{"formula": "Y2PdSn3", "sg": "Cm, no. 8", "xc": "r2SCAN meta-GGA", "electron-phonon coupling constant λ": 0.761, "electrons' mean free path at 300 K [nm]": 2.471}
{"formula": "Zr3W", "sg": "Immm, no. 71", "case": "lattice parameters set to Ta3W values", "xc": "DFT (PBEsol)", "electron-phonon coupling constant λ": 1.268, "electrons' mean free path at 300 K [nm]": 2.183}
{"formula": "Sr2AuNi2", "sg": "Immm, no. 71", "xc": "r2SCAN meta-GGA", "electron-phonon coupling constant λ": 0.249, "electrons' mean free path at 300 K [nm]": 10.64}
{"formula": "CaCu5", "sg": "F-43m", "xc": "DFT (PBEsol)", "electron-phonon coupling constant λ": 0.305, "electrons' mean free path at 300 K [nm]": 9.764}
{"formula": "CoNi3Si8", "sg": "Pm-3m", "case": "-2.25% uniaxial strain along [110]", "xc": "r2SCAN meta-GGA", "electron-phonon coupling constant λ": 0.157, "electrons' mean free path at 300 K [nm]": 30.87}
{"formula": "Ti3CN2", "sg": "Cm", "xc": "DFT (PBEsol)", "remark": "doubtful", "electron-phonon coupling constant λ": 1.035, "electrons' mean free path at 300 K [nm]": 1.138}
{"formula": "V", "sg": "Im-3m", "xc": "r2SCAN meta-GGA", "remark": "doubtful", "electron-phonon coupling constant λ": 1.886, "electrons' mean free path at 300 K [nm]": 1.358, "expt.": "electron–phonon coupling constant = 0.6 (bcc)"}
{"formula": "CuAl3", "sg": "P2_1/m, no. 11", "xc": "r2SCAN meta-GGA", "electron-phonon coupling constant λ": 0.348, "electrons' mean free path at 300 K [nm]": 16.52}
{"formula": "VMo5", "sg": "Cmmm, no. 65", "xc": "r2SCAN meta-GGA", "electron-phonon coupling constant λ": 0.283, "electrons' mean free path at 300 K [nm]": 15.55}
{"formula": "Pt2Au", "sg": "Immm, no. 71", "xc": "DFT (PBEsol)", "electron-phonon coupling constant λ": 0.363, "electrons' mean free path at 300 K [nm]": 9.093}
{"formula": "ZrPdGeSi", "sg": "Pmn2_1, no. 31", "xc": "DFT (PBEsol)", "remark": "doubtful", "electron-phonon coupling constant λ": 0.307, "electrons' mean free path at 300 K [nm]": 6.139}
{"formula": "V3Rh", "sg": "Pm-3n, no. 223", "xc": "DFT (PBEsol)", "electron-phonon coupling constant λ": 0.323, "electrons' mean free path at 300 K [nm]": 5.033}
{"formula": "TiNb2WP4", "sg": "Pmm2, no. 25", "xc": "r2SCAN meta-GGA", "remark": "doubtful", "electron-phonon coupling constant λ": 0.111, "electrons' mean free path at 300 K [nm]": 16.41}
{"formula": "VW3", "sg": "Immm, no. 71", "case": "lattice parameters set to TaW3 values", "xc": "DFT (PBEsol)", "electron-phonon coupling constant λ": 0.188, "electrons' mean free path at 300 K [nm]": 20.30}
{"formula": "Ru2TiMoSi4", "sg": "Pm, no. 6", "xc": "r2SCAN meta-GGA", "remark": "doubtful", "electron-phonon coupling constant λ": 0.809, "electrons' mean free path at 300 K [nm]": 2.199}
{"formula": "Mo3W5", "sg": "C2, no. 5", "case": "lattice parameters set to Nb3W5 values", "xc": "DFT (PBEsol)", "electron-phonon coupling constant λ": 0.335, "electrons' mean free path at 300 K [nm]": 13.88}